DFT results

According to PET-MAD-S 1.6+D3(BJ) (machine-learned potential), In3PAs2 (P3m1) has an arithmetic mean of the Voigt and Reuss shear moduli of 25.52 GPa, a modulus of elasticity (Hill average) of 67.15 GPa, an elastic stiffness c11 of 101.0 GPa, an elastic stiffness c12 of 43.52 GPa, an elastic stiffness c13 of 37.16 GPa and an elastic stiffness c33 of 109.4 GPa.
At the GFN1-xTB (tight binding) level, Si2CGe (Cm) (-2.4% (010) biaxial strain) shows a mean density of states in a window of roughly ±0.2 eV centred on E_F of 0.039 states/eV per atom, a strain energy of 16.12 meV/atom and an average in-plane stress (σ_xx + σ_yy)/2 (tensile > 0) of -6.788 GPa.